Formula  Symmetry  Case  Theory  Remark  Result
C10H10Br2N2Pd  C2/m  -  HSE06 hybrid DFT  doubtful  harmonic mean of the directional hole effective masses 4.266 m_e
Cs2LaO4Y  P2/m, monoclinic  -  optB88-vdW  -  harmonic mean of the directional hole effective masses 1.073 m_e
MoO6W  R3m, rhombohedral  -1% (0001) biaxial strain  HSE06 hybrid DFT  doubtful  harmonic mean of the directional hole effective masses 1.581 m_e
AsCl3  P21/c, monoclinic  pressurized to 8 GPa  GLLB-SC  doubtful  harmonic mean of the directional hole effective masses 2.291 m_e
Ag3KS2Se2Zr  Cmm2, orthorhombic  +1% (001) biaxial strain  r2SCAN meta-GGA  -  harmonic mean of the directional hole effective masses 1.054 m_e; total energy per atom referenced to zero strain 0.971 meV per atom; avg. in-plane stress (+ = tension) 0.585 GPa
Mo3S3SeTe2  Cm, monoclinic  -  rev-vdW-DF2  -  harmonic mean of the directional hole effective masses 1.061 m_e
CdCs2Si  Cmcm, orthorhombic  -  r2SCAN meta-GGA  -  harmonic mean of the directional hole effective masses 0.501 m_e
AgGaP2Se6  P-31c, trigonal  +1% (0001) biaxial strain  r2SCAN+D3(BJ)  doubtful  harmonic mean of the directional hole effective masses 0.956 m_e